Q: What does DFT-r2SCAN give for Sc3AsS3 in Pm-3m?
A: The density is 3.50 g/cm3, the formation energy with respect to competing phases is 143 meV atom⁻¹ and the atomization energy per atom is 5.28 eV atom⁻¹.

Task: estimate the DFT-r2SCAN result for Sc9Co3Sn4 in Pm-3m.
Answer: max. atomic moment 1.89 Bohr magnetons, μ_0M_s 0.04 T, Fermi-level spin polarization magnitude 19 % and FM stabilisation energy against the most favourable competing order -76 meV per magnetic atom

Q: What does r2SCAN+rVV10 give for MgLi2Cl4 in Imma?
A: The volume is 19.8 Å^3/atom.

Q: What does DFT-r2SCAN give for FeYGe2 in P21/m?
A: The shear modulus G is 41 GPa and the Young's modulus E is 107 GPa.

Q: What does DFT-r2SCAN give for Mo3Cr2O12 in Pbcn?
A: The formation energy from the elements is -2.16 eV atom⁻¹.

Task: estimate the RPBE result for the (013) surface of Ba2ZnS3 in Pnma.
Answer: ΔE_H (RPBE) 1.45 eV

Task: estimate the r2SCAN0 result for VBaO3Br in Pnma.
Answer: formation energy from the elements -2.74 eV atom⁻¹

Q: What does r2SCAN+rVV10 give for Ru6Sr2NaKAs6 in P4mm?
A: The density is 6.63 g/cm3, the atomization energy per atom is 4.67 eV atom⁻¹ and the N(E_F) is 0.308 per eV per atom.

Task: estimate the DFT-HSE06 result for VF5 in P-4.
Answer: computed direct gap E_g^dir 4.87 eV

Task: estimate the DFT-r2SCAN result for Cs3P7 in P41.
Answer: volume 35.4 Å^3/atom

Q: What does DFT-HSE06 give for Ba4WO7 in C2/c?
A: The formation energy from the elements is -2.69 eV atom⁻¹.

Task: estimate the r2SCAN+rVV10 result for Ag2Sr2SeSF2 in P4mm.
Answer: volume 19.1 Å^3/atom

Q: What does DFT-r2SCAN give for Al12Ti in Cmmm?
A: The shear modulus G is 53 GPa and the Young's modulus E is 135 GPa.

Q: What does DD-RSH-CAM give for Li6O2Te in P-31m?
A: The computed DD-RSH-CAM band gap is 4.75 eV.

Q: What does DFT-r2SCAN give for Ti4Gd8O19 in P-1?
A: The formation energy from the elements is -3.59 eV atom⁻¹.

Task: estimate the DFT-r2SCAN result for the (001) surface of Ni11Ir24Sb in Pmmm.
Answer: γ_surf 2.20 J m-2

Task: estimate the DFT-r2SCAN result for rhombohedral NbNaO3 in R3c.
Answer: density 4.55 g/cm3, formation energy with respect to competing phases -51 meV atom⁻¹ and atomization energy per atom 5.95 eV atom⁻¹
Experimentally, NbNaO3 (orthorhombic, Pbcm) has a density of 4.55 g/cm³.

Q: What does r2SCANh give for SnTi8Mg31N32 in P1?
A: The volume is 11.9 Å^3/atom.

Task: estimate the r2SCAN+rVV10 result for HgAg2GeTe2Se2 in C2.
Answer: volume 28.3 Å^3/atom

Q: What does DFT-r2SCAN give for Sr2Si3O8 in P21/c?
A: The shear modulus G is 36 GPa and the Young's modulus E is 93 GPa.

Task: estimate the DFT (LDA) result for the HgPt4La(100) surface in F-43m.
Answer: work function 3.82 eV

Task: estimate the DFT-r2SCAN result for LiRh3O6 in C2/m (remark: the magnetic order is undecided).
Answer: net magnetic moment μ 0.09 μB per atom

Task: estimate the r2SCAN+rVV10 result for Ti6AgHg in Pm-3.
Answer: formation energy from the elements -0.07 eV atom⁻¹

Q: What does r2SCAN+rVV10 give for monoclinic As2Se3?
A: The density is 4.91 g/cm3, the formation energy with respect to competing phases is -34 meV atom⁻¹ and the atomization energy per atom is 2.98 eV atom⁻¹.
When it is measured, the density is 4.85 g/cm³ (monoclinic, single crystal, 293 K). When As2Se3 (phase not stated) is measured, the cohesive energy is 2.93 eV per atom (heats of formation).